{"formula": "YNi2Ga intermetallic", "sg": "No. 194", "case": "(11-20) surface plane, thickness t = 10.2 Å", "xc": "GAM", "WF [eV]": 3.83}
{"formula": "silver tin antimonide (AgSn2Sb)", "sg": "No. 166", "case": "(11-20) surface plane, thickness t = 6.3 Å", "xc": "SCAN+rVV10", "remark": "doubtful: the cell's symmetry or starting geometry may have kept it from a lower structure", "WF [eV]": 4.27}
{"formula": "Ta3W2Ru", "sg": "P4/mmm", "case": "(110) surface, 6.8 Å film", "xc": "HSEsol", "WF [eV]": 4.86}
{"formula": "Sr2Cu", "sg": "Pnma", "case": "(010) surface, 6.4 Å film", "xc": "r²SCAN+SOC", "WF [eV]": 2.72}
{"formula": "HfTiNbSn intermetallic", "case": "(110)-oriented slab, ~12 Å thick, outermost Sn replaced by Pb", "xc": "rMS-RPBEl", "WF [eV]": 4.21}
{"formula": "barium manganese germanide (BaMn2Ge2)", "sg": "No. 139", "case": "(100) surface plane, thickness t = 8.1 Å", "xc": "SOGGA", "WF [eV]": 3.39}
{"formula": "Ta2Mo", "sg": "P-3m1", "case": "(10-10) surface, 11.9 Å film", "xc": "r2SCAN", "WF [eV]": 4.02}
{"formula": "cesium palladium gold oxide (Cs2PdAuO4)", "sg": "No. 38", "case": "(010) surface plane, thickness t = 13.0 Å", "xc": "BLYP", "WF [eV]": 3.29}